Simulation summary

r2SCAN+rVV10 gives the reaction Hf(NMe2)4 → C8H23HfN4* + H* (by C-H scission; Hf(NMe2)4 = tetrakis(dimethylamido)hafnium) at a full inhibitor layer of iodoethane (bound by EtI → C2H4* + I* + ½ H2; 2.7 per nm²), less one molecule per cell, on bare W(110) (1.48 nm² cell) (remark: not checked against measurements; the inhibitors move aside, over an unknown barrier; the reference layer relaxed to a lower form) a transition-state energy referenced to the reactants at infinite separation of -0.31 eV, a barrier height measured from the adsorbed state of 0.75 eV, a ΔE‡ shift of the TS level by the inhibitor (inhibited − uninhibited, best site on each) of 3.31 eV and a reaction energy to the adsorbed products, relative to the separated reactants of -1.81 eV.

rev-vdW-DF2//r2SCAN+rVV10 predicts that the reaction O-GaMe2* + O3 → O-GaMe(CH2-OOOH)* (oxidant's insertion; following O-H* + GaMe3 → O-GaMe2* + CH4; the grafted Ga is bonded to one O and one OH of the surface) on alpha-cristobalite SiO₂ (101) surface, single silanol coverage 4.9 /nm² (periodic surface cell, 1.63 nm²) (remark: not checked against measurements; one determinant describes ozone poorly) has an apparent barrier referenced to separated reactants of 0.53 eV and a reverse activation energy of 2.50 eV.

optB88-vdW//r2SCAN+rVV10 predicts that the reaction [C4H7O]* + Ru(chd)(CO)3 → [C4H7O]Ru(chd)(CO)2* + CO (Ru(chd)(CO)3 = tricarbonyl(1,3-cyclohexadiene)ruthenium) at a full inhibitor layer of butanal (bound by butanal → C4H7O* + ½ H2; 3.8 per nm²), less one molecule per cell, on bare Ru(0001) (1.57 nm² cell) (remark: not checked against measurements; the top may be a constrained point on the way into the layer) has a transition-state energy referenced to the reactants at infinite separation of -0.05 eV.

ωB97M-V//r2SCAN+rVV10 gives the reaction O-[C3H9Si]* + MoCp2H2 → O-MoH(C5H5)2* + [C3H9Si]H (MoCp2H2 = bis(cyclopentadienyl)dihydridomolybdenum) at a full inhibitor layer of (dimethylamino)trimethylsilane (bound by SiMe3(NMe2) + H* → SiC3H9* + C2H7N; 2.7 per nm²) on amorphous Al₂O₃ with 7.2×10¹⁴ OH/cm² (simulation cell cross-section 1.11 nm²) (remark: not checked against measurements; from a constrained structure, not a true saddle; one patch of a glass that a learned potential made; the slab has a lower form) a transition-state energy referenced to the reactants at infinite separation of 2.70 eV and a barrier height measured from the adsorbed state of 3.46 eV.

r2SCAN+rVV10 predicts that the reaction Mo(cht)(CO)3 → C10H7MoO3* + H* (by C-H scission, on the surface's metal atoms; Mo(cht)(CO)3 = tricarbonyl(cycloheptatriene)molybdenum) at a full inhibitor layer of acetic acid (bound by AcOH → C2H3O2* + ½ H2; 5.6 per nm²), less one molecule per cell, on bare (100) face of TiN (simulation cell cross-section 1.78 nm²) (remark: not checked against measurements) has a transition-state energy referenced to the reactants at infinite separation of 1.17 eV, a barrier height measured from the adsorbed state of 2.32 eV, a ΔE‡ shift of the TS level by the inhibitor (inhibited − uninhibited, best site on each) of 1.88 eV and a reaction energy to the adsorbed products, relative to the separated reactants of 1.10 eV.

HSE06-D3(BJ)//r2SCAN+rVV10 predicts that the reaction [C5HF6O2]* + MoCl5 → Cl* + [C5HF6O2]MoCl4 at a full inhibitor layer of hexafluoroacetylacetone (enol) (bound by Hhfac + NH2* → C5HO2F6* + NH3; 1.7 per nm²) on a-Si₃N₄ with 4.3 NH₂/nm² and 4.3 NH/nm² (simulation cell cross-section 1.16 nm²) (remark: not checked against measurements; a higher saddle may lie on the way; its edge-sharing tetrahedra may be unusually reactive; one patch of a glass that a learned potential made; the slab has a lower form) has a transition-state energy referenced to the reactants at infinite separation of 1.94 eV.

optB88-vdW//r2SCAN+rVV10 predicts that the reaction O-[C3H9Si]* + Hf(NMe2)4 → O-Hf(NMe2)3* + [C3H9Si]NMe2 (Hf(NMe2)4 = tetrakis(dimethylamido)hafnium) at a full inhibitor layer of (diethylamino)trimethylsilane (bound by SiMe3(NEt2) + H* → SiC3H9* + C4H11N; 2.5 per nm²), less one molecule per cell, on amorphous HfO₂ with 6.7×10¹⁴ OH/cm² (simulation cell cross-section 1.19 nm²) (remark: not checked against measurements; an unconfirmed saddle; one patch of a glass that a learned potential made; other bonds change too) has a transition-state energy referenced to the reactants at infinite separation of 0.09 eV and a barrier height measured from the adsorbed state of 1.43 eV.

rev-vdW-DF2//r2SCAN+rVV10 gives the reaction Mo(PhEt)2 → Mo(PhEt)* + PhEt* (Mo(PhEt)2 = bis(ethylbenzene)molybdenum) at a full inhibitor layer of butanethiol (bound by BuSH → C4H9S* + ½ H2; 5.9 per nm²) on bare Mo(110) (1.54 nm² cell) (remark: not checked against measurements; a structure isn't fully relaxed; a surface atom is drawn up, over an unknown barrier; the top may be a constrained point on the way into the layer) a transition-state energy referenced to the reactants at infinite separation of 8.95 eV and a ΔE‡ shift of the TS level by the inhibitor (inhibited − uninhibited, best site on each) of 11.85 eV.

r2SCAN on r2SCAN+rVV10 geometries predicts that the reaction Si-C + H2O → Si-OH + H-C of one molecule with one Si-C bond in amorphous SiOCN network in which 11% of the atoms are hydrogen (simulation cell Si₄₀O₄₀N₁₈C₁₀H₁₄) (min. found across such bonds) (remark: barely checked against measurements; the glass is a bond-switching model; probably about 0.2 eV too low, to judge by coupled cluster on molecules) has a TS energy (relative to the isolated molecule and bare glass) of 0.60 eV.

r2SCAN+rVV10 gives the reaction Ge-S + H2O → Ge-OH + H-S of one molecule with one Ge-S bond in GeS₂ in the amorphous state (single reaction site chosen for low ETS and low E_product, 2.14 Å bond, first shell of attacked Ge: 3 S, of leaving S: 2 Ge, θ(Ge–S–Ge) = 100°) (remark: barely checked against measurements; a learned potential made the glass; probably about 0.2 eV too low, to judge by coupled cluster on molecules; the attacked bond doesn't fully break) a TS energy (relative to the isolated molecule and bare glass) of -0.19 eV and an activation energy relative to the molecule's lowest-energy state next to the bond of 1.25 eV.

ωB97M-V//r2SCAN+rVV10 gives the reaction [C2H3O2]* + Hf(NMe2)4 → NMe2* + [C2H3O2]Hf(NMe2)3* (Hf(NMe2)4 = tetrakis(dimethylamido)hafnium) at a full inhibitor layer of acetic acid (bound by AcOH + OH* → C2H3O2* + H2O; 4.5 per nm²), less one molecule per cell, on monoclinic ZrO₂(1̄11), hydroxylated (4.5 bridging OH per nm²) (simulation cell cross-section 1.33 nm²) (remark: not checked against measurements; an unconfirmed saddle) a transition-state energy referenced to the reactants at infinite separation of -0.06 eV and a barrier height measured from the adsorbed state of 1.12 eV.